Computed values

slab of Pca2_1 Hf0.5Zr0.5O2(111) in contact on both sides with the (111) surface of short-circuited rhodium electrodes, 6 cation planes thick, ordered alloy, fcc Rh strained to fit the film, abrupt single-domain model, polarization counted from cubic fluorite, with 1/2 O removed and 1/2 F added for each outermost cation at its top interface by PBEsol on r2SCAN+rVV10 geometries (remark: not checked against measurements; such voltages were far off in lab checks, mostly with the wrong sign) => built-in voltage (top electron barrier minus bottom, at zero displacement field) -0.20 V
a shorted capacitor of polar (Pca21) Hf0.5Zr0.5O2 (111) between Ir(111) electrodes, 6 cation planes thick, ordered alloy, fcc Ir strained to fit the film, abrupt single-domain model, polarization counted from cubic fluorite, with 1 O removed for each outermost cation at its top interface by RPBE on r2SCAN+rVV10 geometries (remark: not checked against measurements; such voltages were far off in lab checks, mostly with the wrong sign) => built-in voltage (top electron barrier minus bottom, at zero displacement field) -0.54 V
a shorted capacitor of tetragonal (P4mm) PbZr0.5Ti0.5O3 (001) between TiN(001) electrodes, 16 cation planes thick, ending in (Zr,Ti)O2 below and PbO above, ordered alloy, rock-salt TiN strained to fit the film, abrupt single-domain model by LDA on r2SCAN+rVV10 geometries (remark: not checked against measurements; the electrode is strained by up to 5.5%; sensitive to spin; a band edge may be pinned at the Fermi level; carriers spilled into the film in r2SCAN+rVV10, so barriers and fields reflect a pinned band edge, not the interface; electrons in the film probably pin an interface's barrier; such voltages were far off in lab checks, mostly with the wrong sign) => built-in voltage (top electron barrier minus bottom, at zero displacement field) 0.16 V
TiN/o-Hf0.5Zr0.5O2/TiN stack in short circuit ((001)-oriented Pca2_1 film, Ti-terminated (111) electrodes), 8 cation planes thick, ordered alloy, rock-salt TiN strained to fit the film, abrupt single-domain model, polarization counted from cubic fluorite, with 1/6 O removed for each outermost cation at its top interface by TASK on r2SCAN+rVV10 geometries (remark: not checked against measurements; a band edge is near the Fermi level in r2SCAN+rVV10, so carriers may spill into the film; electrons in the film probably pin an interface's barrier; such voltages were far off in lab checks, mostly with the wrong sign) => built-in voltage (top electron barrier minus bottom, at zero displacement field) -0.06 V
a shorted capacitor of polar (Pca21) Hf0.5Zr0.5O2 (001) between O-ended IrO2(100) electrodes, 8 cation planes thick, ordered alloy, rutile IrO2 strained to fit the film, abrupt single-domain model, polarization counted from cubic fluorite, with 1/2 O removed and 1/2 F added for each outermost cation at its top interface by r2SCAN+rVV10 (remark: not checked against measurements; an electrode reconstructed; such voltages were far off in lab checks, mostly with the wrong sign) => built-in voltage (top electron barrier minus bottom, at zero displacement field) -0.42 V
a shorted capacitor of wurtzite Al0.67Sc0.33N (0001) between Pt(111) electrodes, 8 cation planes thick, ordered alloy with zigzag chains of the rarer cation, fcc Pt strained to fit the film, abrupt single-domain model, with 1 N removed and 1 O added for each outermost cation at its top interface by LDA on r2SCAN+rVV10 geometries (remark: not checked against measurements; a band edge is near the Fermi level in r2SCAN+rVV10, so carriers may spill into the film; such voltages were far off in lab checks, mostly with the wrong sign) => built-in voltage (top electron barrier minus bottom, at zero displacement field) -0.99 V
slab of Pca2_1 Hf0.5Zr0.5O2(111) in contact on both sides with the (111) surface of short-circuited platinum electrodes, 6 cation planes thick, ordered alloy, fcc Pt strained to fit the film, abrupt single-domain model, polarization counted from cubic fluorite, with La in place of all the outermost cations and 1/2 O removed for each outermost cation at its top interface by r2SCAN+rVV10 (remark: not checked against measurements; an electrode reconstructed; such voltages were far off in lab checks, mostly with the wrong sign) => built-in voltage (top electron barrier minus bottom, at zero displacement field) 0.86 V
shorted capacitor of wurtzite Al0.67Sc0.33N (0001) on Pt(111) and under Pd(111), 8 cation planes thick, ordered alloy with zigzag chains of the rarer cation, fcc Pt and fcc Pd strained to fit the film, abrupt single-domain model by LDA on r2SCAN+rVV10 geometries (remark: not checked against measurements; such voltages were far off in lab checks, mostly with the wrong sign) => built-in voltage (top electron barrier minus bottom, at zero displacement field) -0.03 V
zero-bias MIM junction of FE ZrO2(001) (Pca2_1) with Mo(110) on both sides, 8 cation planes thick, bcc Mo strained to fit the film, abrupt single-domain model, polarization counted from cubic fluorite, with 1 O added for each outermost cation at its top interface by TASK on r2SCAN+rVV10 geometries (remark: not checked against measurements; such voltages were far off in lab checks, mostly with the wrong sign) => built-in voltage (top electron barrier minus bottom, at zero displacement field) 0.23 V
zero-bias MIM junction of FE ZrO2(001) (Pca2_1) with W(110) on both sides, 8 cation planes thick, bcc W strained to fit the film, abrupt single-domain model, polarization counted from cubic fluorite, with 1/2 O removed and 1/2 N added for each outermost cation at its top interface by TASK on r2SCAN+rVV10 geometries (remark: not checked against measurements; such voltages were far off in lab checks, mostly with the wrong sign) => built-in voltage (top electron barrier minus bottom, at zero displacement field) -0.33 V
a shorted capacitor of polar (Pca21) ZrO2 (001) between Ti-ended TiN(111) electrodes, 8 cation planes thick, rock-salt TiN strained to fit the film, abrupt single-domain model, polarization counted from cubic fluorite, with 1/2 N added for each outermost cation at its top interface by LDA on r2SCAN+rVV10 geometries (remark: not checked against measurements; a band edge is near the Fermi level in r2SCAN+rVV10, so carriers may spill into the film; electrons in the film probably pin an interface's barrier; such voltages were far off in lab checks, mostly with the wrong sign) => built-in voltage (top electron barrier minus bottom, at zero displacement field) 0.11 V
TiN/o-HfO2/TiN stack in short circuit ((001)-oriented Pca2_1 film, Ti-terminated (111) electrodes), 8 cation planes thick, rock-salt TiN strained to fit the film, abrupt single-domain model, polarization counted from cubic fluorite, with 1 O removed for each outermost cation at its top interface by PBEsol on r2SCAN+rVV10 geometries (remark: not checked against measurements; electrons in the film probably pin an interface's barrier; such voltages were far off in lab checks, mostly with the wrong sign) => built-in voltage (top electron barrier minus bottom, at zero displacement field) -0.30 V
short-circuited TiN(111)/AlN(0001)/TiN(111) capacitor with a wurtzite film and Ti-terminated electrodes, 8 cation planes thick, rock-salt TiN strained to fit the film, abrupt single-domain model, with 2/3 N added for each outermost cation at its top interface by RPBE on r2SCAN+rVV10 geometries (remark: not checked against measurements; an electrode reconstructed; such voltages were far off in lab checks, mostly with the wrong sign) => built-in voltage (top electron barrier minus bottom, at zero displacement field) 0.66 V
a shorted capacitor of wurtzite Al0.67Sc0.33N (0001) on W(110) and under Al(111), 8 cation planes thick, ordered alloy with zigzag chains of the rarer cation, bcc W and fcc Al strained to fit the film, abrupt single-domain model by TASK on r2SCAN+rVV10 geometries (remark: not checked against measurements; an electrode reconstructed; such voltages were far off in lab checks, mostly with the wrong sign) => built-in voltage (top electron barrier minus bottom, at zero displacement field) -0.12 V
shorted capacitor of wurtzite Al0.67Sc0.33N (0001) on Mo(110) and under Ru(0001), 8 cation planes thick, ordered alloy with zigzag chains of the rarer cation, bcc Mo and hcp Ru strained to fit the film, abrupt single-domain model by r2SCAN+rVV10 (remark: not checked against measurements; such voltages were far off in lab checks, mostly with the wrong sign) => built-in voltage (top electron barrier minus bottom, at zero displacement field) 0.37 V
wurtzite-phase AlN(0001) layer between two platinum (111) contacts held at the same potential, 8 cation planes thick, fcc Pt strained to fit the film, abrupt single-domain model, with 1/3 N removed and 1/3 O added for each outermost cation at its top interface by RPBE on r2SCAN+rVV10 geometries (remark: not checked against measurements; an electrode reconstructed; such voltages were far off in lab checks, mostly with the wrong sign) => built-in voltage (top electron barrier minus bottom, at zero displacement field) -0.43 V
zero-bias MIM junction of FE Hf0.5Zr0.5O2(001) (Pca2_1) with Mo(110) on both sides, 8 cation planes, ordered alloy film, bcc Mo strained in-plane to the film, monodomain with abrupt interfaces, P from cubic fluorite, top electrode's first atomic layer swapped entirely for Ti by PBEsol on r2SCAN+rVV10 geometries (remark: not checked against measurements; a band edge is near the Fermi level in r2SCAN+rVV10, so carriers may spill into the film; electrons in the film probably pin an interface's barrier; such voltages were far off in lab checks, mostly with the wrong sign) => built-in voltage (top electron barrier minus bottom, at zero displacement field) -0.79 V